According to RPBE on r2SCAN+rVV10 geometries, a ferroelectric Pca2_1 HfO2(001) film sandwiched between W(110) electrodes under short-circuit conditions (8 cation planes thick, bcc W strained to fit the film, abrupt single-domain model, polarization counted from cubic fluorite, with 1/2 N added for each outermost cation at its top interface) (remark: not checked against measurements) has a difference between the polarities in the two interfaces' mean electron barrier (polarized up minus down) of -0.25 eV and an energy difference between the polarities (polarized up minus down) of 0.07 J/m².